B2GP-PLYP-D3(BJ)//ωB97X-D3(BJ) run on gaseous OsBr4, name: osmium tetrabromide (remark: not checked against measurements; a ground state's spin is unsure; spin-contaminated) finished: vertical electron affinity = 2.33 eV
ωB97M-V//ωB97X-D3(BJ) run on gaseous W(CO)(PH3), name: carbonyl(phosphine)tungsten (remark: not checked against measurements; spin-contaminated) finished: vertical electron affinity = 1.07 eV, adiabatic electron affinity = 1.13 eV, anion vertical detachment energy = 1.20 eV
CCSD(T)//ωB97X-D3(BJ) run on gaseous CuI, name: copper monoiodide (remark: not checked against measurements; probably a little low, as the bonds to iodine come out too short) finished: vertical electron affinity = 1.34 eV, anion vertical detachment energy = 1.50 eV
B2GP-PLYP-D3(BJ)//ωB97X-D3(BJ) run on gaseous La(iPr-fmd), name: (N,N'-diisopropylformamidinato)lanthanum (remark: not checked against measurements; a ground state's spin is unsure; spin-contaminated) finished: vertical electron affinity = 0.01 eV, adiabatic electron affinity = 0.13 eV
B2GP-PLYP-D3(BJ)//ωB97X-D3(BJ) run on gaseous IrOBr3, name: tribromooxoiridium (remark: not checked against measurements) finished: vertical electron affinity = 2.65 eV
B2GP-PLYP-D3(BJ)//ωB97X-D3(BJ) run on gaseous GeBr2I2, name: dibromodiiodogermane (remark: not checked against measurements; probably a little low, as the bonds to iodine come out too short) finished: vertical electron affinity = 1.52 eV, anion vertical detachment energy = 3.15 eV
ωB97M-V//ωB97X-D3(BJ) run on gaseous MnO3Cl, name: chlorotrioxomanganese (remark: not checked against measurements; unsure, as CCSD(T) disagrees; the double hybrid and the other functionals disagree) finished: vertical electron affinity = 3.81 eV, adiabatic electron affinity = 4.11 eV
ωB97M-V//ωB97X-D3(BJ) run on gaseous RhOF2, name: difluorooxorhodium (remark: not checked against measurements; spin-contaminated) finished: vertical electron affinity = 2.60 eV
ωB97M-V//ωB97X-D3(BJ) run on gaseous Co2(CO)8, name: dicobalt octacarbonyl (remark: not checked against measurements; the double hybrid and the other functionals disagree) finished: vertical electron affinity = 1.23 eV
r2SCAN-D4//ωB97X-D3(BJ) run on gaseous CoH(CO)3, name: tricarbonylhydridocobalt (remark: not checked against measurements) finished: vertical electron affinity = 1.31 eV
B2GP-PLYP-D3(BJ)//ωB97X-D3(BJ) run on gaseous SiBr3I, name: tribromoiodosilane (remark: not checked against measurements) finished: vertical electron affinity = 0.29 eV, adiabatic electron affinity = 1.40 eV, anion vertical detachment energy = 2.74 eV
B2GP-PLYP-D3(BJ)//ωB97X-D3(BJ) run on gaseous Mn(OH)(CO)3, name: tricarbonyl(hydroxo)manganese (remark: not checked against measurements; the double hybrid and the other functionals disagree; spin-contaminated) finished: vertical electron affinity = -0.02 eV, adiabatic electron affinity = 0.47 eV, anion vertical detachment energy = 1.01 eV
ωB97M-V//ωB97X-D3(BJ) run on gaseous Ru(C2H4), name: (ethylene)ruthenium (remark: not checked against measurements; spin-contaminated) finished: vertical electron affinity = 0.36 eV, adiabatic electron affinity = 0.38 eV, anion vertical detachment energy = 0.37 eV
r2SCAN-D4//ωB97X-D3(BJ) run on gaseous ScCl2I, name: dichloroiodoscandium (remark: not checked against measurements; probably a little low, as the bonds to iodine come out too short) finished: vertical electron affinity = 1.72 eV, anion vertical detachment energy = 2.17 eV
ωB97M-V//ωB97X-D3(BJ) run on gaseous ScH2, name: scandium dihydride (remark: not checked against measurements; spin-contaminated) finished: vertical electron affinity = 0.60 eV, adiabatic electron affinity = 0.65 eV, anion vertical detachment energy = 0.70 eV
B2GP-PLYP-D3(BJ)//ωB97X-D3(BJ) run on gaseous NiCp(OH), name: (cyclopentadienyl)(hydroxo)nickel (remark: not checked against measurements; the double hybrid and the other functionals disagree) finished: vertical electron affinity = 1.31 eV, adiabatic electron affinity = 1.70 eV, anion vertical detachment energy = 2.32 eV
B2GP-PLYP-D3(BJ)//ωB97X-D3(BJ) run on gaseous AlH2Cl, name: chlorodihydridoaluminium (remark: not checked against measurements) finished: vertical electron affinity = 0.02 eV, adiabatic electron affinity = 0.54 eV, anion vertical detachment energy = 1.44 eV
ωB97M-V//ωB97X-D3(BJ) run on gaseous Y(MeCp)2, name: bis(methylcyclopentadienyl)yttrium (remark: not checked against measurements; spin-contaminated) finished: vertical electron affinity = 0.14 eV, adiabatic electron affinity = 0.28 eV, anion vertical detachment energy = 0.29 eV
B2GP-PLYP-D3(BJ)//ωB97X-D3(BJ) run on gaseous La(OH), name: hydroxolanthanum (remark: not checked against measurements; spin-contaminated) finished: vertical electron affinity = 0.32 eV, adiabatic electron affinity = 0.35 eV, anion vertical detachment energy = 0.46 eV
r2SCAN-D4//ωB97X-D3(BJ) run on gaseous HfI, name: hafnium monoiodide (remark: not checked against measurements; probably a little low, as the bonds to iodine come out too short) finished: vertical electron affinity = 0.87 eV, anion vertical detachment energy = 1.05 eV
B2GP-PLYP-D3(BJ)//ωB97X-D3(BJ) run on gaseous ReI4, name: rhenium tetraiodide (remark: not checked against measurements; probably a little low, as the bonds to iodine come out too short) finished: vertical electron affinity = 2.67 eV, anion vertical detachment energy = 3.79 eV
r2SCAN-D4//ωB97X-D3(BJ) run on gaseous RuO3F, name: fluorotrioxoruthenium (remark: not checked against measurements) finished: vertical electron affinity = 2.66 eV, adiabatic electron affinity = 3.26 eV
r2SCAN-D4//ωB97X-D3(BJ) run on gaseous SnOI2, name: diiodooxotin (remark: not checked against measurements; probably a little low, as the bonds to iodine come out too short) finished: vertical electron affinity = 1.78 eV, anion vertical detachment energy = 3.65 eV
CCSD(T)//ωB97X-D3(BJ) run on gaseous HfOI, name: iodooxohafnium (remark: not checked against measurements; probably a little low, as the bonds to iodine come out too short) finished: vertical electron affinity = 2.04 eV, anion vertical detachment energy = 2.21 eV